| Formula | Space group | System | Functional | Remark | Result |
|---|---|---|---|---|---|
| FeCo2 | R3m | neutral Fe vacancy (6-fold site), 24-atom cell, Fe-rich | DFT-r2SCAN | doubtful: it includes the strain energy of another functional's geometry | formation energy -0.18 eV |
| WC-type HfS | P-6m2, no. 187 | (11-20) surface plane, 6.7 Å film | DFT-HSE06 | doubtful: it includes the strain energy of another functional's geometry | surface energy 2.00 J/m² |
| Nb3TiC2Sn2 | P3m1, no. 156 | As(Sn) defect (next to 6 Nb and 6 Sn), 1 in 8 | MS-B86bl | - | density of states within about 0.4 eV of the Fermi level 0.483 states/eV per atom |
| Fr2TaOCl5 | I4mm | - | DFT-PBEsol | - | formation energy -1.94 eV per atom |
| HfWSi | Pnma, no. 62 | Li(W) defect, 1 in 8 | DFT-HSE06 | - | substitution energy 0.87 eV |
| RbMg3CdP3 | Pmm2, no. 25 | - | DFT (LDA) | - | electron effective mass 0.34 electron masses |
| Ru4Ni | Immm, no. 71 | (001) surface plane, 13.1 Å film | HISS | doubtful: it includes the strain energy of another functional's geometry | surface energy 2.86 J/m² |
| Sr2NiO3Cl | P4/nmm, no. 129 | (100) surface plane, 9.5 Å film | DFT-r2SCAN | - | density of states within about 0.2 eV of the Fermi level 0.160 states/eV per atom; spin polarisation near the Fermi level 66.37 %; largest spin moment on one atom 0.999 μB |
| HCoOCl | P63mc | (11-20) surface, 6.6 Å film | r2SCAN+rVV10 | - | magnetic moment 0.75 μB per atom |
| ZrIr2 | I4_1/amd, no. 141 | Nb(Zr) defect, 1 in 8 | DFT-r2SCAN | - | substitution energy 0.56 eV |
| BaIr2In5 | Immm, no. 71 | (100) surface plane, 6.5 Å film | DFT-r2SCAN | - | surface energy 0.91 J/m² |
| IrCo2Ni | P-6m2, no. 187 | (11-20) surface plane, 5.2 Å film | DFT-HSE06 | doubtful: it includes the strain energy of another functional's geometry | surface energy 2.02 J/m² |
| FePtCu2 | P4mm | (110) surface, 5.7 Å film | EAM (force field) | - | surface energy 2.07 J/m² |
| CuClI | P-1, no. 2 | (100) surface plane, 12.1 Å film | HISS | - | computed band gap 0.00 eV |
| V2CuGa | P21/m | (001) surface, 8.3 Å film | DFT-r2SCAN | - | mean distance to the nearest neighbour 2.543 Å; distance between the film's outermost nuclei 6.312 Å; shortest distance between two atoms 2.542 Å |
| 4H(b)-TaSe2 | - | P(Se) defect (site 1 of 2), 1 in 24 | HSE06+D3(BJ) | - | density of states within about 0.4 eV of the Fermi level 0.420 states/eV per atom |